Simulation summary

Si(110) surface with all other sites capped by H, band of the Si-H stretch of SiH bonded to three Si (2 modes per cell) at the reacting site before the step Si2H5* → SiH* + SiH4(g) (at two bonded surface atoms (Si-Si2H5 and Si-H)), slab model with a cell area of 1.3 nm² by DFT (PBEsol) -> mean internuclear distance r of the bonds taking part in the stretch 1.508 Å
α-cristobalite SiO2(101) with a single-silanol density of 4.9 nm⁻², band of the O-H stretch of hydrogen-bonded OH bonded to Si (one mode per cell) at the reacting site after the step O-H* + Hf(NEtMe)4 → O-Hf(NEtMe)3* + HNEtMe, slab model with a cell area of 1.6 nm² by r2SCAN+rVV10 (remark: the product may have lower forms) -> mean internuclear distance r of the bonds taking part in the stretch 1.020 Å, Cartesian interatomic force constant along the bond 26.2 eV/Å², hydrogen-to-nitrogen distance in the hydrogen bond 1.72 Å